Computed values

| compound | symmetry | method | electrons per atom (filled shells, Nb 4d) | band centre from the Fermi level (filled shells, Nb 4d) [eV] | electrons per atom (filled shells, Ru 4d) | band centre from the Fermi level (filled shells, Ru 4d) [eV] | electrons per atom (filled shells, Ge 4s) | band centre from the Fermi level (filled shells, Ge 4s) [eV] |
|---|---|---|---|---|---|---|---|---|
| tetragonal Nb₂Ru₅GeB₂ | P4/mbm | DFT-r2SCAN | 3.9 | -2.91 | 7.3 | -3.08 | 1.2 | -10.03 |